According to DFT-r2SCAN, ZrAlSe [P4/nmm] (at the lattice parameters of ZrGaSe) (remark: without LO-TO splitting) has a top zone-centre optical mode of 391 cm-1.
According to DFT-r2SCAN, Cs₂TlVSe₄ [I4̄2m] (ε = -2.25% along [110], all other strain components zero) (remark: without LO-TO splitting) has a top zone-centre optical mode of 381 cm-1.
According to DFT-r2SCAN, Ba₂CuO₃ [Immm] (+0.5% [001] uniaxial strain) has an average volume per atom of 17.1 Å³/atom.
At the DFT-r2SCAN level, PbSi₂Ge₃ [Imm2] (at the lattice parameters of SnSi₂Ge₃) shows a calculated band gap of 0.00 eV.
According to DFT-HSE06, CaNi₂Ga [P6₃/mmc] has an E_f of -0.38 eV atom⁻¹.
According to DFT-HSE06, TaNi5 [Cmmm] has a lowest ω_opt(Γ) (< 0 if imaginary) of 141.7 cm-1.
At the DFT-r2SCAN level, TiW2 [Fd-3m] shows a λe-ph of 0.211 and an electron mean free path (EMFP) at 300 K of 16.97 nm.
At the DFT-PBEsol level, Ga₃AlAsSb₃ [Pmm2] (-2.4% (100) biaxial strain) shows an average volume per atom of 26.2 Å³/atom.
According to PET-OMAD-S (machine-learned potential), Y₂IrSi [Amm2] has an incompressibility of 95 GPa.
According to DFT-r2SCAN, MgCr₂O₅ [Cmcm] has an E_f of -2.21 eV atom⁻¹.
According to HSE03, Hf₆Mo₃TlIn₂ [Cmmm] has a density of states within about 0.4 eV of the Fermi energy of 0.433 states/eV per atom and an enthalpy of mixing ΔH_mix from the P4/mmm end members Hf₂MoIn and Hf₂MoTl of 0.776 meV atom⁻¹.
At the DFT-PBEsol level, MgZn₂Se₃ [P3m1] shows a lowest ω_opt(Γ) (< 0 if imaginary) of 44.00 cm-1, a relative permittivity εr (electronic contribution, averaged over directions) of 6.501 and a polarization-averaged long-wavelength refractive index of 2.550.
According to DFT-HSE06, AgCu₂AsS₄ [I4̄2m] has a me* of 0.20 m_e.
At the DFT-HSE06 level, CsHSe [R3m] shows a calculated band gap of 3.76 eV.
According to OFR2, PdAuIn2 [P-3m1] has an E_f of -0.39 eV atom⁻¹.
At the DFT-r2SCAN level, WV₂C₃ [Amm2] shows a ρ of 9.205 g/cm^3, a mean NN distance of 2.136 Å, a unit-cell parameter a of 2.733 Å, a lattice constant b of 2.861 Å, a c-axis lattice parameter of 14.84 Å and an average distance from the V site to its 6 nearest neighbors of 2.132 Å.
According to CHGNet 0.3.0 (machine-learned potential), Ni2B [I4/mcm] (at 8 GPa) has a lowest ω_opt(Γ) (< 0 if imaginary) of -253.9 cm-1.
According to DFT-HSE06, HgScAu₂Si₂ [Amm2] has a calculated band gap of 0.00 eV.
According to DFT-PBEsol, TiSn3C4 [R3m] has an elastic constant C13 of 71.49 GPa, an elastic constant C33 of 268.5 GPa, an elastic constant C44 of 52.83 GPa, a VRH Poisson's ratio of 0.287, an isotropic aggregate VP of 6.199 km/s and a transverse wave speed cT in a polycrystalline solid of 3.385 km/s.
According to DFT-r2SCAN, BaMg2Cu2 [I4/mmm] (-1.5% uniaxial strain along [001]) has a density of states within about 0.2 eV of the Fermi energy of 0.550 states/eV per atom.
According to DFT-r2SCAN, palladium (Pd) (+0.8% [111] uniaxial strain) has a calculated band gap of 0.00 eV. When unstrained Pd (Fm-3m) is measured, the band gap is 0 eV (a metal, no gap).
At the DFT-r2SCAN level, In₄HfO₈ [C2/m] shows a total (electronic + ionic) dielectric constant of 12.7.
At the DFT-HSE06 level, BaPt₂Cd [R3̄m] shows an average volume per atom of 26.1 Å³/atom.
At the PET-OMat-S (machine-learned potential) level, CrFe₄ [I4/mmm] shows a Hill shear modulus of 80.07 GPa, a VRH Young's modulus of 202.1 GPa, an elastic constant C11 of 198.0 GPa, an elastic constant C12 of 103.2 GPa, an elastic constant C13 of 113.4 GPa and an elastic constant C33 of 220.3 GPa.
According to rev-vdW-DF2, HfPtS₃Se [Cm] has a calculated smallest valence-to-conduction band gap at the same k-point of 1.058 eV.
According to DFT-HSE06, MgCN2 [P63/mmc] (+4.5% shear strain between [1-100] and [0001]) has a calculated smallest valence-to-conduction band gap at the same k-point of 5.454 eV.
At the PBEsol on HSE06 bands + SOC level, luzonite-type InGa₃N₄ shows a 300 K electron mobility averaged over x, y and z of 2260 cm²/(V s), a longitudinal electron mobility (parallel to stress, 300 K) of 2260 cm²/(V s), an electron mobility μe at 300 K averaged over directions normal to the stress axis of 2260 cm²/(V s), a direction-averaged hole drift mobility at 300 K of 55.73 cm²/(V s), a 300 K mobility of holes in the loading direction of 55.73 cm²/(V s) and an average hole mobility perpendicular to the stress at 300 K of 55.73 cm²/(V s).
According to DFT (LDA), MgCd2Hg2O5 [P1] has an E_f of -1.11 eV atom⁻¹.
According to DFT-PBEsol, ScPtCoIn [F4̄3m] has a ΘD (elastic) of 313.4 K.
According to DFT-r2SCAN, NaScAg₂Cl₆ [R3] ((0001)-plane biaxial strain: +1.5%, cell clamped out of plane) has a lowest ω_opt(Γ) (< 0 if imaginary) of 32.47 cm-1, a relative permittivity εr (electronic contribution, averaged over directions) of 3.361, a polarization-averaged long-wavelength refractive index of 1.833 and an optical anisotropy Δn (ne − no) of -0.045.
At the DFT-PBEsol level, Pd₅SnAs [P4/mmm] shows an elastic constant C33 of 225.7 GPa, an elastic constant C44 of 55.76 GPa, a VRH Poisson's ratio of 0.376, an isotropic aggregate VP of 4.667 km/s, a transverse wave speed cT in a polycrystalline solid of 2.082 km/s and a ΘD (elastic) of 278.1 K.
At the DFT-PBEsol level, LaCuO3 [Ama2] (remark: without LO-TO splitting) shows a top zone-centre optical mode of 651 cm-1.